Task: estimate the scalar-relativistic PBE0 result for an isolated pair of neutral B and Tc atoms (lowest electronic state found, relative to the separate atoms) (remark: not checked against measurements).
Answer: interaction energy (0.9 Å apart) 53.53 eV, interaction energy (1 Å apart) 30.41 eV, interaction energy (1.1 Å apart) 15.84 eV, interaction energy (1.2 Å apart) 7.069 eV, interaction energy (1.3 Å apart) 1.853 eV and interaction energy (1.4 Å apart) -1.205 eV

Q: What does optB88-vdW//PBE0-D3(BJ) give for the gas-phase reaction Al(N(CH3)2)2F → Al(N(CH3)2)(CH3N)F + CH3 (remark: not checked against measurements)?
A: The reaction enthalpy at 298 K is 350.0 kJ/mol.

Task: estimate the r2SCAN meta-GGA result for [010](001) slip in TaP (space group I4_1md, No. 109) (between atomic planes 1.90 Å apart).
Answer: slip vector length 3.323 Å

Task: estimate the DFT (PBEsol) result for S occupying an interfacial Ti site in the coherent C54 TiSi2(001)/O-terminated α-quartz SiO2(0001) heterostructure (one solute atom per 0.59 nm², matched at 1:1 surface cells, rotated by 0.1°, SiO2 strained by -2.9% and -3.4%, with a the shortest axis and c the longest) (remark: the same calculation in r2SCAN missed its lab check; an idealized interface, with no sites tried inside the SiO2; a lower, rearranged form isn't counted; the fracture surfaces are metastable; the conductor would break within itself first; the bare oxygen-rich face may have a lower form).
Answer: Rice-Wang change in the work of separation per solute atom (negative if embrittling) (solute on the TiSi2 fracture surface) -3.94 eV

Q: What does r2SCAN meta-GGA give for Sn on Ga's site at the prismatic stacking fault on (11-20) in GaN (space group P63mc) (with a shift of 1/2[1-101], charge +1) (remark: not checked against measurements)?
A: The segregation energy (on the site nearest the fault plane, negative if bound) is -0.038 eV.

Task: estimate the HSE06 hybrid DFT result for Ir3Hf5 (space group P6_3/mcm, No. 193) (r2SCAN structure).
Answer: mean Fermi velocity 2.56 ×10⁵ m/s

Task: estimate the r2SCAN + Boltzmann transport with a constant relaxation time result for YIrGe2 (space group Immm) (r2SCAN structure, axes a < b < c) (remark: this method missed its lab check on Hall coefficients for a constant mean free path; so anisotropic that a polycrystal's value can lie far from the mean).
Answer: ordinary weak-field Hall coefficient at 295 K (negative if electron-like) (field along a) -20.0 ×10⁻¹⁰ m³/C, ordinary weak-field Hall coefficient at 295 K (negative if electron-like) (field along b) 4.85 ×10⁻¹⁰ m³/C, ordinary weak-field Hall coefficient at 295 K (negative if electron-like) (field along c) 3.20 ×10⁻¹⁰ m³/C and ordinary weak-field Hall coefficient at 295 K (negative if electron-like) (averaged over directions) -3.98 ×10⁻¹⁰ m³/C

Task: estimate the CCSD(T)//ωB97X-D3(BJ) result for the gas-phase dissociative electron attachment e⁻ + InH(NH2)2 → InH(NH2) + NH2⁻ (remark: not checked against measurements).
Answer: thermochemical threshold energy at 0 K 2.48 eV